Calculated properties

crystal	space group	case	theory	remark	isotropic ¹⁷O hyperfine coupling a [MHz]	axial ¹⁷O hyperfine coupling b (A∥ = a + 2b) [MHz]	quadrupole coupling eQVzz/h of ¹⁷O [MHz]	net spin on the atom (in its Voronoi cell) [electrons]
monoclinic hafnium oxide	P21/c	complex of Mg substituting for Hf and Sn substituting for Hf, charge -1, spin 1/2, about C1 symmetry, nucleus: O with 2 Hf at 1.98 to 2.01 Å and 1 Mg at 2.13 Å, 2.73 Å from the atom with the most spin	PBEsol on HSE06 geometries	this charge is never the stable one	-4.68	-12.2	1.53	0.078
theta-alumina	-	complex of Hf substituting for Al and an Al vacancy defect, charge -1, spin 1/2, on the Al site with 4 O at a mean 1.77 Å and the Al site with 6 O at a mean 1.93 Å, about Cs symmetry, nucleus: O with 4 Al at 1.80 to 2.07 Å, 2.62 Å from the atom with the most spin, mean of 2 alike	DD-PBE0 on HSE06 geometries	-	-7.60	-5.26	-0.98	0.027